Computed values

CdC7H2O6·3H2O [P1], hole carriers by HSE06 + spin-orbit coupling -> Seebeck coefficient at 300 K and a carrier concentration of 1e+18 cm⁻³ 675 uV/K, Seebeck coefficient at 300 K and a carrier concentration of 1e+19 cm⁻³ 477 uV/K, Seebeck coefficient at 300 K and a carrier concentration of 1e+20 cm⁻³ 282 uV/K, Seebeck coefficient at 300 K and a carrier concentration of 1e+21 cm⁻³ 108 uV/K
intermetallic NiPt2Cu [P4/mmm] by r²SCAN -> principal component of the electric field gradient at the platinum site 5.18 ×10²¹ V/m², asymmetry parameter η of the Pt EFG tensor 0.31
intermetallic CaAu5In2 [Immm] by r²SCAN -> principal component of the electric field gradient at the indium site -11.1 ×10²¹ V/m²
barium manganese germanide BaMnGe [P4/nmm] by r2SCAN + spin-orbit coupling -> magnetic anisotropy energy density 0.19 MJ/m³, magneto-crystalline anisotropy energy E_MCA 0.094 meV per magnetic atom